Q: What does HSE give for Mn2IrRh2PtAl2 [P-4m2, #115] (P-4m2 site ordering, fraction of unlike pairs = 67%)?
A: The computed E_gap is 0.00 eV.

Task: estimate the r²SCAN result for Hg3Zn2Se5 [Cm] (+3% uniaxial strain along [100], other dimensions held).
Answer: computed E_gap 0.00 eV